First-principles data

Q: What does HSE06 (partly with r2SCAN force constants) + T-matrix and Boltzmann transport give for Nb$_\text{C}$ in 4H-SiC (4H polytype, quasi-cubic (k) C site, charge +1, Nb relaxed off the site, no free-carrier scattering, 1e20 defects/cm³, 300 K, relaxation-time approximation) (remark: the same calculation in r2SCAN missed its lab check on dopants that give free carriers; the defect's scattering is probably a little low; from a small supercell, whose images affect the defect strongly)?
A: The phonon frequency (below which 50% of the heat is carried) is 2.1 THz and the phonon mean free path (below which 50% of the heat is carried) is 2500 nm.